r2SCAN predicts that a (100) surface slab of LaNi<sub>2</sub>SnP (~11 Å thick, indexed on the ordered crystal's axes) has a D(E) averaged from about 0.2 eV below to about 0.2 eV above E<sub>F</sub> of 0.625 states/eV per atom. HSE06 gives a tetragonal CaLa<sub>2</sub>Pt<sub>2</sub>(100) slab in P4/mbm, tetragonal (4.0 Å thick film) a D(E) averaged from about 0.2 eV below to about 0.2 eV above E<sub>F</sub> of 0.768 states/eV per atom. HSE06 predicts that a (110) surface slab of Cr<sub>4</sub>Al (≈9-Å-thick layer, film plane {310} in the underlying cubic frame) has a D(E) averaged from about 0.2 eV below to about 0.2 eV above E<sub>F</sub> of 0.288 states/eV per atom. r2SCAN gives tetragonal FeRh<sub>2</sub>Pt in I-4m2, tetragonal a D(E) averaged from about 0.2 eV below to about 0.2 eV above E<sub>F</sub> of 0.962 states/eV per atom, a mean carrier speed at the Fermi energy of 2.949 10⁵ m/s, a spin polarization near E<sub>F</sub> of 17.66 % and a max. atomic spin moment m<sub>s</sub> of 3.353 μ_B. rev-vdW-DF2 gives a sheet of ZrNbSe4 in P2/m (2 layers) a D(E) averaged from about 0.2 eV below to about 0.2 eV above E<sub>F</sub> of 0.459 states/eV per atom. HSE06 predicts that an orthorhombic MgCoAs(110) slab in Pnma, orthorhombic (5.0 Å thick film) has a D(E) averaged from about 0.2 eV below to about 0.2 eV above E<sub>F</sub> of 0.147 states/eV per atom, a spin polarization near E<sub>F</sub> of -56.33 % and a max. atomic spin moment m<sub>s</sub> of 1.810 μ_B. HSE03 gives monoclinic Hf<sub>2</sub>TaS<sub>3</sub>Te<sub>3</sub> in Cm, monoclinic a D(E) averaged from about 0.2 eV below to about 0.2 eV above E<sub>F</sub> of 0.343 states/eV per atom. HSE06 predicts that a hexagonal Ru<sub>2</sub>CoCu(11-20) slab in P-6m2, hexagonal (7.8 Å thick film) has a D(E) averaged from about 0.2 eV below to about 0.2 eV above E<sub>F</sub> of 0.468 states/eV per atom, a spin polarization near E<sub>F</sub> of -21.61 % and a max. atomic spin moment m<sub>s</sub> of 2.260 μ_B.